Calculated properties

crystal	space group	theory	result
tetragonal lanthanum rhodium iridium antimonide (LaRhIrSb2)	P4/nmm	r2SCAN meta-GGA	calculated band gap including spin-orbit coupling 0.00 eV
Ba2Mg7H18	P-1	r2SCAN meta-GGA	electron effective mass m_n* (density of states) 1.8 m0; effective density of states at the conduction band edge at 300 K 6.2e+19 cm⁻³; energy separation between the two lowest conduction bands 0.03 eV; effective hole mass 1.6 m0; hole DOS mass m_dh 1.8 m0; effective density of states in the valence band at 300 K 6.1e+19 cm⁻³
hexagonal lutetium iron germanide (LuFe6Ge6)	P6/mmm	r2SCAN meta-GGA	Fe–Ge nearest-neighbor distance 2.51 Å; shortest Ge–Ge bond length 2.53 Å; Lu–Ge nearest-neighbor distance 2.80 Å
Mg3(PO4)2·8H2O	C2/m	r2SCAN+rVV10	main component V_zz of the EFG tensor at P 1.13 ×10²¹ V/m²; EFG asymmetry parameter η at the P site 0.47
monoclinic La3Cu2In3 intermetallic	C2/m	r2SCAN meta-GGA	real dielectric function ε_1(633 nm) -5.2; imaginary part of the dielectric function at 633 nm 21
cubic nickel iron telluride (Ni3FeTe4)	P-43m	r2SCAN meta-GGA	main component V_zz of the EFG tensor at Te 2.60 ×10²¹ V/m²; EFG asymmetry parameter η at the Te site 0.61
monoclinic Ti2TaPd8 intermetallic	C2/m	r2SCAN meta-GGA	mean Bader effective charge Q_B of Ti 1.55 e; mean Bader effective charge Q_B of Ta 1.59 e; mean Bader effective charge Q_B of Pd -0.59 e
orthorhombic yttrium molybdenum silicide (YMoSi)	Pnma	r2SCAN meta-GGA	elastic constant C44 102 GPa; elastic constant C55 74.4 GPa; elastic constant C66 97.3 GPa
triclinic sodium lead aluminum fluoride (NaPb2AlF8)	P-1	r2SCAN meta-GGA	V/N 15.4 Å³ per atom
tetragonal Fe4Ir intermetallic	I4/m	r2SCAN meta-GGA	elastic constant C16 23.5 GPa
tetragonal Ti3Au4 intermetallic	I4/mmm	r2SCAN meta-GGA	elastic constant C11 195 GPa; elastic constant C12 153 GPa; elastic constant C13 127 GPa; elastic constant C33 240 GPa; elastic constant C44 81.8 GPa; elastic constant C66 117 GPa
orthorhombic yttrium cobalt gallium carbide (YCo2GaC)	Cmcm	r2SCAN meta-GGA	Co–C nearest-neighbor distance 1.74 Å; Co–Ga nearest-neighbor distance 2.41 Å; Y–C nearest-neighbor distance 2.61 Å
Ba3Th2ZrAs6	C2/m	r2SCAN+rVV10	CBM effective mass 0.24 m0
Rb6Mn3Cl14	P3	r2SCAN+U+rVV10 shifted to the HSE06 gap	refractive index for 589 nm light polarised normal to the c axis 1.72; refractive index along the c axis at 589 nm 1.71
Mg(BF4)2	C2/c	r2SCAN + SOC	valence-band spin splitting 0.00 meV; k-linear spin-splitting coefficient of the valence band 0.00 eV Å; spin-orbit-induced spin splitting in the conduction band 0.00 meV; SOC-induced spin-splitting parameter α (conduction band) 0.00 eV Å
monoclinic AgI2O6	P21	r2SCAN meta-GGA	Ag 4d electron count per atom (filled states) 9.4; silver 4d band centre (filled states only, valence band top at zero) -2.75 eV; I 5p electron count per atom (filled states) 2.2; iodine 5p band centre (filled states only, valence band top at zero) -5.50 eV; O 2p electron count per atom (filled states) 4.9; oxygen 2p band centre (filled states only, valence band top at zero) -2.91 eV
tetragonal ordered SrMg1.5Zn0.5Sn2	P-4m2	r2SCAN meta-GGA	density of states at the Fermi level with spin-orbit coupling 0.18 per eV per atom
triclinic ordered Rb0.5Li0.5NH2SO3	P-1	r2SCAN meta-GGA	S 3p electron count per atom (filled states) 1.3; sulfur 3p band centre (filled states only, valence band top at zero) -6.24 eV; O 2p electron count per atom (filled states) 4.9; oxygen 2p band centre (filled states only, valence band top at zero) -2.69 eV
Pa3TeI7	P3m1	r2SCAN+rVV10	main component V_zz of the EFG tensor at Te -1.19 ×10²¹ V/m²; EFG asymmetry parameter η at the Te site 0.00
tetragonal Ir5BeGa4 intermetallic	P4/mmm	r2SCAN meta-GGA	unscreened intraband plasma energy 5.18 eV; smallest principal Drude plasma energy ħω_p 4.67 eV; lowest plasmon frequency 21.97 eV; solar absorptance of an opaque sample 46 %; visible light transmittance of a 10 nm film 29 %; energy width ΔE of the hyperbolic window 0.00 eV
ScRu3Al2	Cmmm	r2SCAN meta-GGA	elastic constant C44 103 GPa; elastic constant C55 83.0 GPa; elastic constant C66 67.3 GPa
triclinic HLi3Mn2O14P4	P1	r2SCAN+U shifted to the HSE06 gap	direct absorption edge (α = 1 μm⁻¹) 6.27 eV; calculated excess of the optical onset over the energy gap 0.82 eV; direct absorption edge (α = 10 μm⁻¹) 7.95 eV; direct absorption coefficient at 589 nm 0.00 per μm; ideal solar conversion efficiency of a 0.5 micron thick PV cell without phonon-assisted absorption 0.0 %
KTlTiO3	C2/c	r2SCAN meta-GGA	V/N 17.3 Å³ per atom
NiPt6Cu	C2/m	r2SCAN meta-GGA	net magnetization 0.35 μ_B/atom
Na3Ir(NO2)6	R-3m	HSE06 hybrid DFT	calculated minimum direct band gap 4.42 eV; calculated band gap including spin-orbit coupling 4.35 eV; calculated min. direct gap (incl. SOC) 4.35 eV
tetragonal iron hafnium fluoride (Fe2HfF8)	I-42m	r2SCAN+U	ratio of bulk modulus to shear modulus 4.18; longitudinal acoustic velocity 5.34 km/s; shear sound velocity 2.27 km/s; mean acoustic wave velocity 2.57 km/s; Debye temperature 336 K; minimum phonon thermal conductivity 1.1 W/(m K)
rhombohedral zinc selenide	R3m	r2SCAN shifted to the HSE06 gap	calculated excess of the optical onset over the energy gap 0.04 eV; direct absorption edge (α = 10 μm⁻¹) 3.79 eV; direct absorption coefficient at 589 nm 0.00 per μm; ideal solar conversion efficiency of a 0.5 micron thick PV cell without phonon-assisted absorption 12.8 %
tetragonal As2Hf3Ni4Sb2	I-42m	r2SCAN meta-GGA	electron effective mass in the ab plane 0.29 m0; electron mass parallel to the c-axis 1.3 m0
tetragonal SrYCu2 intermetallic	P4/mmm	r2SCAN meta-GGA	unscreened intraband plasma energy 4.66 eV; smallest principal Drude plasma energy ħω_p 4.02 eV; lowest plasmon frequency 11.22 eV; solar absorptance of an opaque sample 42 %; visible light transmittance of a 10 nm film 46 %; energy width ΔE of the hyperbolic window 0.00 eV
trigonal rubidium zinc ruthenium bromide (RbZnRuBr6)	P312	r2SCAN+rVV10	calculated electronic band gap 0.47 eV
VNiAl2	P4/mmm	r2SCAN meta-GGA	N_3d(E_F) of V in states/(eV·V atom) 1.00; N_3d(E_F) of Ni in states/(eV·Ni atom) 0.53; N_3p(E_F) of Al in states/(eV·Al atom) 0.15
tetragonal calcium silver germanide (Ca5Ag2Ge)	I4/mcm	r2SCAN meta-GGA	density of states at the Fermi energy 0.40 per eV per atom